Computed values

A (0 0 1) slab of BaIr2O6Sn in C2/m was studied in r2SCAN, where its surface energy equals 0.74 J/m². Within r2SCAN+rVV10, AlBe4Ir in F-43m is found to have a net magnetization of 0.00 μB per atom.